Computed values

Mn2AlAs3 (P-6m2), at 6 GPa by DFT-PBE (remark: doubtful: the run may have ended in a false, metastable or unconverged electronic or spin state) → net moment 0.9 μB per atom